DFT results

Task: estimate the LDA result for the tetragonal ordered Ba₀.₅Ca₀.₅(110) surface (P4/nmm) (film 9.9 angstroms in thickness).
Answer: work function 1.1 eV

Q: What does PET-OMAD-S (machine-learned potential) give for orthorhombic Ag₂CdSiS₂Se₂ (Fmm2)?
A: The lowest optical phonon at the zone centre (negative if imaginary) is 28.99 cm⁻¹.

Q: What does PBEsol give for a neutral silver monovacancy (site 5 of 5) in tetragonal Ag₁₂Zn₃Al (P4/mmm) (supercell size: 32 atoms, reference: pure elements)?
A: The formation energy is 0.8 eV.

Q: What does TPSSh give for triclinic Cu₁₀In₅B₅AsS₁₉ (P1)?
A: The theoretical widest gap near the Fermi level is 1.188 eV, the theoretical gap between filled and empty levels is 0.458 eV and the largest spin moment on one atom is 0.184 μB.

Task: estimate the PBEsol result for monoclinic Sn₂GeTeSe₃ (Cm).
Answer: longitudinal speed of sound in a polycrystal 3.326 km/s, transverse speed of sound in a polycrystal 1.604 km/s and elastic Debye temperature 180.7 K

Task: estimate the LDA result for the tetragonal CaZn₂Si₂(100) surface (I4/mmm) (film 6.3 angstroms in thickness) (remark: doubtful: it includes the strain energy of another functional's geometry).
Answer: surface energy 1.1 J/m2

Task: estimate the PBEsol result for cubic Ba₂CaFeO₆ (Fm-3m).
Answer: lattice constant a 8.163 Å, density 5.698 g/cm³, mean distance to the nearest neighbour 2.089 Å and shortest distance between two atoms 1.837 Å

Q: What does TASK give for rhombohedral Zr₂TiS₃Se₃ (R3)?
A: The median energy of the optical transitions is 3.620 eV.

Q: What does r2SCANh give for β-Y2Si2O7 (C2/m)?
A: The theoretical widest gap near the Fermi level is 6.338 eV and the theoretical gap between filled and empty levels is 6.338 eV.

Q: What does HSE06 give for the monoclinic Pd₅AuAl₆(001) surface (P2/m) (film 13.0 angstroms in thickness)?
A: The theoretical band gap is 0.0 eV.

Q: What does SCAN+rVV10 give for hexagonal Ta₂NbVN₄ (P-6m2)?
A: The theoretical gap between filled and empty levels is 0.000 eV.

Q: What does r2SCAN give for a neutral selenium monovacancy (site 3 of 3) in monoclinic Sc₆PtSe₅ (C2/m) (supercell size: 36 atoms, reference: pure elements)?
A: The formation energy is 4.6 eV.

Task: estimate the MS-B86bl result for D022 niobium trialuminide.
Answer: density of states within about 0.4 eV of the Fermi level 0.162 states/eV per atom

Task: estimate the HSE06 result for a substitutional tantalum impurity at the hafnium site in tetragonal SrHfIr₂Al (I-4m2) (sublattice concentration 1/5).
Answer: substitution energy 0.6 eV

Task: estimate the HSE06 result for a substitutional rubidium impurity at the potassium site in hexagonal K₂HfH₆ (P-62m) (sublattice concentration 1/12).
Answer: theoretical widest gap near the Fermi level 4.844 eV and theoretical gap between filled and empty levels 4.844 eV

Q: What does LDA give for a substitutional lead impurity at the tin site in tetragonal Ga₅AlSn (P4/mmm) (sublattice concentration 1/4)?
A: The density of states within about 0.4 eV of the Fermi level is 0.392 states/eV per atom.

Q: What does HSE06+D3 give for a sheet of SnGeSe4 (P21/m) (2 layers)?
A: The cleavage energy is 0.2 J/m2.

Task: estimate the HSE06 result for the monoclinic CsAgTeS₃(001) surface (P2₁/c) (film 4.1 angstroms in thickness).
Answer: theoretical smallest direct gap 1.396 eV

Q: What does rev-vdW-DF2 give for a substitutional gold impurity at the niobium site in M-fergusonite lutetium orthoniobate (sublattice concentration 1/4) (remark: doubtful: it includes the strain energy of another functional's geometry)?
A: The substitution energy is 11.6 eV.

Task: estimate the vdW-DF2 result for a substitutional calcium impurity at the yttrium site (next to 1 Sc, 8 Y and 4 Zn) in tetragonal Y₂ScZn (P4mm) (sublattice concentration 1/16) (remark: doubtful: it includes the strain energy of another functional's geometry).
Answer: substitution energy 0.1 eV

Q: What does SOGGA give for the orthorhombic Mo₂Co₃Si₄(010) surface (Imm2) (film 11.6 angstroms in thickness) (remark: doubtful: it includes the strain energy of another functional's geometry)?
A: The surface energy is 2.7 J/m2.

Task: estimate the r2SCAN+D3(BJ) result for monoclinic Nb₂WSe₂S₄ (Cm).
Answer: mean distance from Se to its 3 nearest neighbours 2.569 Å and mean distance from S to its 3 nearest neighbours 2.472 Å

Q: What does HSE06 give for the (100) surface of GaTaO4 (C2/m) (6.0 Å film)?
A: The theoretical smallest direct gap is 3.269 eV.

Q: What does r2SCAN give for a neutral Ru vacancy in ScNbRuRh (F-43m) (32-atom cell)?
A: The mean outward shift of the defect site's first shell of neighbours is -0.048 Å and the largest shift of a host atom is 0.123 Å.

Q: What does PET-MAD-S 1.6 (machine-learned potential) give for the tetragonal HgZn₂Te₃(100) surface (I-4m2) (film 8.8 angstroms in thickness)?
A: The surface energy is 0.3 J/m2.

Q: What does HSE06 give for monoclinic NiAuZn₃ (P2₁/m) (remark: doubtful: it includes the strain energy of another functional's geometry)?
A: The formation energy is -0.2 eV/atom.

Q: What does MACE-MPA-0 (machine-learned potential) give for Ge substituting for B in a sheet of AgBSe2 (1 in 8)?
A: The substitution energy is 0.1 eV.

Task: estimate the PBEsol result for a substitutional lead impurity at the tin site in stannite copper manganese tin selenide (I-42m) (sublattice concentration 1/4).
Answer: substitution energy 0.4 eV

Task: estimate the PBEsol result for a (101) film of Fe2Co4CGe2 (about 12 Å thick ({111} on the underlying cubic axes), with Pt for the outermost Co).
Answer: density of states within about 0.2 eV of the Fermi level 0.849 states/eV per atom, spin polarisation near the Fermi level -8.63 % and largest spin moment on one atom 1.274 μB

Task: estimate the TM result for a (001) film of MgZrSn (about 8 Å thick, orientation given in the ordered crystal's axes, with lead in place of the outermost tin).
Answer: density of states within about 0.2 eV of the Fermi level 0.741 states/eV per atom

Q: What does r2SCAN give for Ba2MgGe2O7 (P-421m)?
A: The lattice constant a is 8.389 Å and the lattice constant c is 5.561 Å.

Task: estimate the rMS-RPBEl result for a substitutional chlorine impurity at the selenium site (site 5 of 5) in triclinic NbW₃Se₅Te₃ (P1) (sublattice concentration 1/10).
Answer: density of states within about 0.4 eV of the Fermi level 0.363 states/eV per atom